| formula | space group | system | method | remark | result | lab value |
|---|---|---|---|---|---|---|
| AuHf2O5 | P21/c | - | r2SCAN+U | - | magnetic moment 0.00 μB/atom | - |
| MnCo2Rh | F-43m | - | r²SCAN | - | volume 12.7 Å³/atom | - |
| KFeSiO₄ | P2₁/c | - | r2SCAN+U | - | density 2.94 g/cm³ | - |
| Hf₃Ta₃Bi₂ | R32 | (101̄1) slab | r²SCAN | - | surface energy 1.43 J/m2 | - |
| Mn₂TeCl₂ | I4̄m2 | - | r2SCAN+rVV10 | - | density 3.82 g/cm³; energy above competing phases 92 meV/atom; cohesive energy 3.54 eV/atom | - |
| Sr₂Mg₃O₅ | Cmcm | - | r²SCAN | - | density 4.20 g/cm³; energy above competing phases 72 meV/atom; cohesive energy 5.19 eV/atom | - |
| Ti2V | P-3m1 | - | r2SCAN+D4 | - | bulk modulus 112 GPa | - |
| Pd9Pb | Cmmm | double counting: fixed, bands: pbesol, kelvin: 600 | PBEsol+DMFT at 600 K with a fixed double counting | - | magnetic ions' share of the states at the poorer edge of the gap by DMFT, taken as 0 if there is no gap or a wide band sets it 0.00 % | - |
| ZrRuSe | F4̄3m | (100) slab | r²SCAN | - | work function 3.43 eV | - |
| ZnHfRuO6 | P2/c | - | r²SCAN | - | largest atomic moment 1.20 μB; magnetisation 0.00 T; size of the spin polarisation at Fermi level 0.00 %; lead of parallel spins over the best other order -43 meV per magnetic atom | - |
| Ca₂CuFeO₃S | P4/nmm | - | HSE06 fit to orders, Monte Carlo | classical, and 474 K with the quantum factor | Néel temperature by the fit to orders in HSE06 338 K | - |
| AgGeSb₂ | P6₃/mmc | - | r2SCAN+rVV10 | - | formation energy 0.23 eV/atom | - |
| Fe₂SiO₃Se | P1̄ | - | r2SCAN+rVV10 | - | density 4.31 g/cm³; energy above competing phases 82 meV/atom; cohesive energy 5.46 eV/atom | - |
| PbF₂ (lead fluoride) | P4₂/mnm | - | r²SCAN | - | magnetic moment 0.00 μB/atom | - |
| Na2CoSn5 | I-42d | double counting: fixed, bands: pbesol, kelvin: 600 | PBEsol+DMFT at 600 K with a fixed double counting | - | magnetic ions' share of the states at the poorer edge of the gap by DMFT, taken as 0 if there is no gap or a wide band sets it 0.00 % | - |
| CaLa2Fe3Ru3Si6 | I-4m2 | - | r²SCAN | - | volume 17.1 Å³/atom | - |
| Co5Ni2In11 | C2 | - | r²SCAN | the magnetic order is undecided | magnetic moment 0.11 μB/atom | - |
| Nb6Mn6ZnGaSi4 | C2/m | - | r²SCAN | - | volume 14.2 Å³/atom | - |
| As₂TeS₂ | Cm | - | HSE | - | calculated band gap 0.92 eV | - |
| Mg₂(SO₄)S | P1̄ | - | r2SCAN+rVV10 | - | density 2.68 g/cm³; energy above competing phases 88 meV/atom; cohesive energy 4.66 eV/atom | - |
| Co₂B₆O₉ClF₂(NO₃) | R3 | - | r2SCAN+U+rVV10 | the magnetic order is undecided | largest atomic moment 2.65 μB; magnetisation 0.28 T; lead of parallel spins over the best other order 0.0 meV per magnetic atom | - |
| Mg₁₁Mn₇V₆O₂₄ | P4̄m2 | - | r2SCAN+U | - | largest atomic moment 4.20 μB; magnetisation 0.41 T; lead of parallel spins over the best other order -124 meV per magnetic atom | - |
| FeScO₃ | P6₃cm | (101̄0) slab | r2SCAN+U | - | surface energy 1.30 J/m2 | - |
| Ga₃O₄ | C2/m | - | r²SCAN | - | magnetic moment 0.00 μB/atom | - |
| MnF₃ (manganese(III) fluoride) | Pm3̄m | - | r2SCAN+U | - | largest atomic moment 3.47 μB; magnetisation 0.83 T; size of the spin polarisation at Fermi level 100 %; lead of parallel spins over the best other order 137 meV per magnetic atom | MnF3 (monoclinic, C2/c): ordered moment 4 μB (for Mn, neutron diffraction) |
| LiMgNi₂Ti₈N₁₂ | C2/m | - | r²SCAN | - | density 4.77 g/cm³; energy above competing phases 70 meV/atom; cohesive energy 5.92 eV/atom; states at Fermi level 0.18 per eV per atom | - |
| Rb₂MgSnTe₄ | I4̄2m | - | r2SCAN+rVV10 | - | volume 35.9 Å³/atom | - |
| CdAs | Pbca | - | r²SCAN | - | volume 23.9 Å³/atom | - |
| FeTiO₃F | P2₁ | - | r2SCAN+U | - | lead of the best altermagnetic order over the best other -2.8 meV per magnetic atom | - |
| Sn₅Si | Pma2 | - | r²SCAN | - | volume 33.0 Å³/atom | - |
| BaMg2Fe2Cu2P4 | I4mm | - | r²SCAN | - | density 4.92 g/cm³; cohesive energy 3.89 eV/atom; states at Fermi level 0.335 per eV per atom | - |
| W2MoO7 | P-1 | - | r2SCAN+U+rVV10 | - | magnetic moment 0.40 μB/atom | - |